First-principles data

Compound	Symmetry	Case	Functional	Result
delta-TaN	Fm-3m	-	r2SCAN meta-GGA	second-order elastic constant C44 42.12 GPa; Poisson's ratio (Voigt–Reuss–Hill average) 0.366; speed of sound (longitudinal, polycrystalline) 5.687 km/s; transverse sound velocity vt of the polycrystalline aggregate 2.610 km/s; Debye characteristic temperature from elastic data 397.6 K
hexagonal tungsten disilicide	-	-4.5% biaxial strain in the (0001) plane, other dimensions held	MACE-MPA-0+D3(BJ) (machine-learned potential)	E(ε) − E(0) 146.1 meV atom⁻¹; half-trace of the in-plane stress tensor (compression negative) -42.37 GPa
SnGeTe2	Imma	-	DFT-LDA	energy difference ΔE with respect to the R-3m ordered configuration 12.60 meV atom⁻¹
WSSe	P-3m1	+1.2% biaxial strain in the (0001) plane	PBE+D3(BJ)	lattice strain Δd/d0 of the (0001) planes -0.412 %
Sc2V2GeSi	P4mm	+2% uniaxial strain along [100], other dimensions held	PET-OMat-S (machine-learned potential)	E(ε) − E(0) 2.511 meV atom⁻¹; axial stress under uniaxial loading (tensile positive) 2.342 GPa
zirconium vanadium silicide (ZrVSi2)	Pmmm	-	DFT (PBE)	density of electronic states g(E) within roughly 0.2 eV on either side of the Fermi level 0.758 states/eV per atom; ⟨vF⟩ 3.624 10⁵ m/s
zinc-blende indium phosphide	F-43m	+2.4% shear strain between [110] and [001]	DFT (PBEsol)	E(ε) − E(0) 2.000 meV atom⁻¹; shear stress 1.053 GPa
CdZn2SeTe2	Cm	-	MACE-MPA-0 (machine-learned potential)	min. optical phonon freq. at Γ (imag. as negative) 45.15 1/cm